scandium indium oxide (Sc5In2O2) (Imma) by r²SCAN -> theoretical density 4.70 g/cm3, energy relative to the most stable decomposition products 60 meV/atom, atomization energy per atom 5.09 eV/atom, density of states at the Fermi level 0.56 per eV per atom